- baddeleyite-type hafnia, Cu interstitial neighboring Zr incorporated on the Hf sublattice, charge 0, spin 1/2, about C1 symmetry, nucleus: Hf with 7 O at 2.04 to 2.28 Å, 3.45 Å from the atom with the most spin: r2SCAN on HSE06 geometries (remark: hardly checked against measurements for such a metal; this charge is never the stable one; the isotropic part lacks core polarization) ¹⁷⁷Hf Fermi contact hyperfine interaction 38.1 MHz, dipolar ¹⁷⁷Hf hyperfine coupling constant T (A∥ = a$_{iso}$ + 2T) 1.03 MHz